DFT results

When a Pca2_1 Hf₀.₅Zr₀.₅O₂ (001) slab in vacuum (6 cation layers) (polar axis c, Hf and Zr in alternate planes, 1×2 cell, with 2 × (OH⁻ added on the positive face and H⁺ added on the negative face), doped with 1 Sr for Hf and 1 O vacancy per 53 Å² cell, dopants in the outermost cation layer at the polarization's negative face) is calculated with LDA on r²SCAN+rVV10 geometries (remark: not checked against measurements), the ΔE_sol (host + rock-salt SrO → doped host + monoclinic HfO₂) is -1.633 eV per Sr.

We ran r²SCAN on r²SCAN+rVV10 geometries on a Pca2_1 ZrO₂ (001) slab in vacuum (6 cation layers) (polar direction [001], 1×2 periodicity, 2 each of OH⁻/H⁺ adsorbed on the positive/negative surface, 1 Zr-site Sr and 1 V_O, all per 53 Å² cell, dopants in the film's center) (remark: not checked against measurements) and found that its ΔE_sol (host + rock-salt SrO → doped host + monoclinic ZrO₂) is 0.055 eV per Sr.